DFT results

Crystal; Symmetry; System; Theory; Theoretical band gap [eV]; experiment
Ga8Te5Se2S; Pm; -; rev-vdW-DF2; 0.38; -
PdCo3; P63/mmc; -; HISS; 0.00; -
ScTa3Ru4; P4/mmm; -; HSE06 hybrid DFT; 0.00; -
RhTi2 (1 1 0) surface; I4/mmm; 4.3 Å film; DFT (PBEsol); 0.00; bulk RhTi2 (phase not stated): band gap = 0 eV (a metal, no gap)
SnGeO4 (0 0 1) surface; Pmmm; 9.8 Å film; DFT (PBEsol); 0.88; -
Au2SnSb; R-3m; -; HSE06 hybrid DFT; 0.00; -
MnCs2Cl6; Fm-3m; -; HSE06 hybrid DFT; 2.28; -
Pt3CuAl2; P4/mmm; (110) surface, 6.0 Å film; r2SCAN meta-GGA; 0.00; -
Sn2CdPb2S5 (11-20) surface; R-3m; 6.1 Å film; HSE03; 0.21; -
Mg2Rh3In; Cmmm; (100) surface, 11.0 Å film; HSEsol; 0.00; -
Al2AgLiSe4; I-4; -; HSE06 hybrid DFT; 3.15; -
BiCaBa; P4/nmm; -; r2SCAN+rVV10; 0.00; -
NiRuTi2Ge2 (1 0 0) surface; Pmn21; 11.4 Å film; HSE06 hybrid DFT; 0.00; -
LaCaAsSe (11-20) surface; R3m; 10.7 Å film; HSE06 hybrid DFT; 1.17; -
Zn3CdSe3Te (11-20) surface; P3m1; 10.3 Å film; DFT (PBEsol); 1.34; -
YGa3Al2; P-3m1; (10-10) surface, 7.8 Å film; DFT (PBEsol); 0.00; -